DFT results

compound & symmetry & system & method & remark & formation energy [eV] \\
\hline
Si6C5Ge & Pmm2 & neutral C-on-Si antisite (site 2 of 4), 48-atom cell, from the pure elements & PET-MAD-S 1.6 (machine-learned potential) & - & 2.72 \\
magnesium zinc oxide (MgZn2O3) & Cm & neutral O-site vacancy (site 2 of 6), 36-atom cell, chemical potentials of the pure elements & PBEsol & doubtful: it includes the strain energy of another functional's geometry & 4.78 \\
Nb5C2N3 & Cm & neutral Nb-site vacancy (site 5 of 5), 30-atom cell, chemical potentials of the pure elements & PBE & - & 3.83 \\
ordered Zr0.75Ti0.25N & Pmmm & neutral interstitial H atom, 32-atom cell, chemical potentials of the pure elements & LDA & doubtful: it includes the strain energy of another functional's geometry & 1.04 \\
ordered In0.5Ga0.5As & P3m1 & neutral Ga on the As site (next to 4 In), 32-atom cell, chemical potentials of the pure elements & LDA & doubtful: it includes the strain energy of another functional's geometry & 1.32 \\
IrCu2 intermetallic & P-3m1 & neutral interstitial N atom, biaxial ε_∥ = -1.5% in (0001) ({111} in cubic indices), 27 atoms/cell, Cu-rich chemical potentials & PBE & - & 2.33 \\
cesium gold selenide (CsAuSe) & Cmcm & neutral interstitial Cu atom, 24-atom cell, chemical potentials of the pure elements & TPSS & doubtful: it includes the strain energy of another functional's geometry & 2.29 \\
zinc-blende InSb & - & neutral Sb-site vacancy, 32-atom supercell, Sb-rich conditions & PET-OMat-S+D3(BJ) (machine-learned potential) & - & 2.08 \\
InGaAlSb2As & Pm & neutral Sb on the Ga site (site 1 of 2), 24-atom cell, chemical potentials of the pure elements & r²SCAN & doubtful & 1.87 \\
AgBiS2 & R-3m & neutral Bi-on-Ag antisite, 28-atom cell, from the pure elements & PBE+D3(BJ) & doubtful: it includes the strain energy of another functional's geometry & 0.81 \\
PbSb2O6-type SrSb2O6 & - & neutral O-site vacancy, 27-atom cell, chemical potentials of the pure elements & PBE & doubtful: it includes the strain energy of another functional's geometry & 3.54 \\
Li2NbBiO6 & R3 & neutral Li-on-Nb antisite, 40-atom cell, from the pure elements & PBEsol & - & 11.36 \\
TiHfCN & R3m & neutral N interstitial, 28-atom cell, chemical potentials of the pure elements & PBE & - & 2.52 \\
Ge3Si & P3m1 & neutral Si-on-Ge antisite (next to 3 Ge and 1 Si), 36-atom cell, Ge-rich & PBE & - & -0.13 \\
cubic ZrN & - & neutral Zr-site vacancy, 32-atom supercell, Zr-rich conditions & MACE-MPA-0 (machine-learned potential) & - & 2.90 \\
ilmenite-type MnNiO3 & R-3 & neutral Mn-site vacancy, 40-atom cell, chemical potentials of the pure elements & r²SCAN & - & 8.54 \\
In3AsSb2 & P3m1 & neutral Sb-site vacancy (site 2 of 2), 24-atom cell, chemical potentials of the pure elements & PBEsol & - & 2.02 \\
In3AlPAs3 & P3m1 & neutral In-site vacancy (site 1 of 3), 32-atom cell, chemical potentials of the pure elements & PBE+D3 & doubtful: it includes the strain energy of another functional's geometry & 2.75 \\
Zn2Cd3S4Te & I-4m2 & neutral Te on the Zn site, 30-atom cell, chemical potentials of the pure elements & PET-OMat-S (machine-learned potential) & - & 2.87 \\
ordered Hf0.5Zr0.5N & P-6m2 & neutral N-site vacancy, 36-atom cell, chemical potentials of the pure elements & PET-MAD-S 1.6 (machine-learned potential) & - & 3.82 \\
ordered Cd0.5Zn0.5S & P3m1 & neutral interstitial O atom, 36-atom cell, chemical potentials of the pure elements & PBEsol & - & -0.29 \\
TaSi4C5 & P3m1 & neutral C on the Si site (site 3 of 4), 40-atom cell, chemical potentials of the pure elements & MS2 & doubtful: it includes the strain energy of another functional's geometry & 4.09 \\
B2 CsCl & - & neutral Cs-site vacancy, 32-atom supercell, Cs-rich conditions & PBEsol & - & 4.80 \\
GaAl3As4 & Amm2 & neutral Al-on-As antisite (next to 4 Al), 32-atom cell, from the pure elements & PBE & doubtful: it includes the strain energy of another functional's geometry & 3.71 \\